Formula, Space group, Case, Method, Result
Ag2InNiF8, P2/m, -, PBEsol+DMFT, highest long-lived on-site d-electron moment in the paramagnetic (PM) phase 1.890 μ_B; largest instantaneous d-shell magnetic moment 1.919 μ_B
FeCo2Pt4Ni, P2/m, -, PBEsol+DMFT, highest long-lived on-site d-electron moment in the paramagnetic (PM) phase 2.628 μ_B; largest instantaneous d-shell magnetic moment 2.857 μ_B
PdNi5, P-62m, -, PBEsol+DMFT, highest long-lived on-site d-electron moment in the paramagnetic (PM) phase 0.403 μ_B; largest instantaneous d-shell magnetic moment 1.044 μ_B; mass enhancement factor 2.498
CrO, P42/mmc, ε_biax = -2.4% in the (001) plane, PBEsol+DMFT, highest long-lived on-site d-electron moment in the paramagnetic (PM) phase 3.697 μ_B; largest instantaneous d-shell magnetic moment 3.793 μ_B
Mo2InGaO8, Imm2, at 7.5 GPa, PBEsol+DMFT, highest long-lived on-site d-electron moment in the paramagnetic (PM) phase 1.338 μ_B; largest instantaneous d-shell magnetic moment 1.940 μ_B
zincblende MnTe, -, ε_biax = +1.5% in the (111) plane, PBEsol+DMFT, highest long-lived on-site d-electron moment in the paramagnetic (PM) phase 4.274 μ_B; largest instantaneous d-shell magnetic moment 4.330 μ_B
V2CS, P63/mmc, -, PBEsol+DMFT, highest long-lived on-site d-electron moment in the paramagnetic (PM) phase 0.251 μ_B; largest instantaneous d-shell magnetic moment 1.812 μ_B; mass enhancement factor 1.343
NiBiO4, I41md, -, PBEsol+DMFT, highest long-lived on-site d-electron moment in the paramagnetic (PM) phase 0.826 μ_B; largest instantaneous d-shell magnetic moment 1.392 μ_B